First-principles data

| crystal | space group | method | calculated bandgap [eV] |
|---|---|---|---|
| Hg4CdS3Se2 | I4mm | HSE06 | 0.00 |